With r2SCAN meta-GGA, we obtain for ordered Mg0.5Zn2.5Ag2 (No. 123) a nearest neighbours (Ag–Zn) of 2.69 Å and a nearest neighbours (Mg–Zn) of 2.80 Å.
Calculations on BaB2Se4 (No. 66) with r2SCAN+rVV10 yield an electrons per atom (filled shells, Ba 5p) of 6.0, a band centre from the valence band top (filled shells, Ba 5p) of -12.54 eV, an electrons per atom (filled shells, B 2p) of 2.3, an electrons per atom (filled shells, Se 4p) of 4.5 and a band centre from the valence band top (filled shells, Se 4p) of -2.49 eV.